DFT results

vaterite LuBO3 (space group C2/c) was studied in hybrid DFT (HSE06), where its calculated band gap equals 7.42 eV.
aluminum bismuth antimonide (Al4BiSb3) (space group I-42m) was studied in HSE06 with spin-orbit coupling, where its calculated band gap equals 1.19 eV.
LiGdHg22Cd8S32 (space group P-42m) was studied in hybrid DFT (HSE06), where its calculated band gap equals 1.14 eV.
Within hybrid DFT (HSE06), Ag7AuSi2O8 (space group P1) is found to have a calculated band gap of 1.93 eV.
SrLaAlTaO5N (space group Imm2) was studied in DFT (r2SCAN), where its calculated band gap equals 3.11 eV.
manganese iridium boride (Mn5Ir4B24) (space group P2/m) was studied in DFT (r2SCAN), where its calculated band gap equals 0.00 eV.
Within hybrid DFT (HSE06), Ge2SiO6 (space group Pnma) is found to have a calculated band gap of 5.43 eV.
barium scandium antimonide (Ba3ScSb3) (space group Cmce) was studied in hybrid DFT (HSE06), where its calculated band gap equals 1.34 eV.
Within DD-r²SCANH with spin-orbit coupling, strontium calcium aluminum nitride (SrCa2Al2N4) (space group Cc) is found to have a calculated band gap of 4.19 eV.
La4Pt6O19 (space group P-3m1) was studied in DFT (r2SCAN), where its calculated band gap equals 0.00 eV.
CsSc4Ir12Zn2Sn2 (space group P4/mmm) was studied in DFT (r2SCAN), where its calculated band gap equals 0.00 eV.
Within hybrid DFT (HSE06), MgAuScO3 (space group R3m) is found to have a calculated band gap of 3.21 eV.
Within hybrid DFT (HSE06), Ca2PbSnSi2O10 (space group P21/c) is found to have a calculated band gap of 4.14 eV.
radium thulium selenide (RaTm2Se4) (space group Pnma) was studied in hybrid DFT (HSE06) (remark: 4f levels left out), where its calculated band gap equals 2.25 eV.
Within hybrid DFT (HSE06), GdY2Sc2ZrO12 (space group P1) is found to have a calculated band gap of 5.32 eV.
Within hybrid DFT (HSE06), cobalt chromium oxide (Co2Cr3O12) (space group P21/c) is found to have a calculated band gap of 2.96 eV.